## CsCl-type RuAl Σ3 (112)[1-10] symmetric tilt boundary with W replacing Ru, solute coverage 1.15 atoms/nm²
DFT-PBEsol results
remark: not checked against measurements
minimum E_seg with respect to an equivalent bulk RuAl site (negative if bound): -0.72 eV